[r²SCAN on HSE06 geometries] wurtzite GaN in P63mc, P on N's site next to P on N's site, charge +1, spin 1/2, about Cs symmetry, nucleus: Ga with 4 N at 1.94 to 1.96 Å, 3.3 Å from the atom with the most spin, mean of 2 alike (remark: this charge is never the stable one; the isotropic part lacks core polarization; in a test radical the isotropic part was over 25% off the all-electron value): ⁶⁹Ga isotropic hyperfine coupling = -8.98 MHz, dipolar hyperfine coupling T(⁶⁹Ga) (A∥ = A_iso + 2T) = 1.02 MHz
[HSE06] beta-gallium oxide in C2/m, monoclinic, W at the Ga position (W_Ga), charge +1, spin 1, on the Ga site with 6 O at a mean 2.00 Å, about C1 symmetry, nucleus: Ga with 6 O at 1.91 to 2.14 Å, 3.16 Å from the atom with the most spin (remark: the isotropic part lacks core polarization): ⁶⁹Ga isotropic hyperfine coupling = 72.9 MHz, dipolar hyperfine coupling T(⁶⁹Ga) (A∥ = A_iso + 2T) = 1.31 MHz
[PBEsol on HSE06 geometries] zinc-blende GaAs in F-43m, Ir on Ga's site, charge +1, spin 1/2, about C3v symmetry, nucleus: Ga with 4 As at 2.45 to 2.46 Å, 7.02 Å from the atom with the most spin, mean of 3 alike (remark: sensitive to the k-mesh; rough, as it's sensitive to the k-mesh; the isotropic part lacks core polarization): ⁶⁹Ga isotropic hyperfine coupling = 26.3 MHz, dipolar hyperfine coupling T(⁶⁹Ga) (A∥ = A_iso + 2T) = 0.98 MHz
[PBEsol on HSE06 geometries] 3C-gallium phosphide, Mg-vacancy pair (Mg_Ga–V_P), charge -1, spin 1/2, about Cs symmetry, nucleus: Ga with 3 P at 2.38 to 2.41 Å, with the most spin (remark: the isotropic part lacks core polarization): ⁶⁹Ga isotropic hyperfine coupling = 1606 MHz, dipolar hyperfine coupling T(⁶⁹Ga) (A∥ = A_iso + 2T) = 59.5 MHz
[r²SCAN on HSE06 geometries] ordered Hf0.5Zr0.5O2 in Pc, monoclinic, Ga-Ta pair (Ga_Hf–Ta_Hf), polar orthorhombic phase, Hf and Zr in alternate (001) planes, charge +1, spin 1/2, about C1 symmetry, nucleus: Ga with 6 O at 1.97 to 2.05 Å, part of the defect, 2.02 Å from the atom with the most spin (remark: a lower, rearranged state exists; the isotropic part lacks core polarization; in a test radical the isotropic part was over 25% off the all-electron value): ⁶⁹Ga isotropic hyperfine coupling = -83.8 MHz, dipolar hyperfine coupling T(⁶⁹Ga) (A∥ = A_iso + 2T) = 0.87 MHz